{"compound": "CuHg2GaSeS3", "space_group": "P1", "method": "vdW-DF-cx", "energy of mixing from CuHg2GaSe4 and CuHg2GaS4 in the I-4 structure [meV/atom]": 1.364}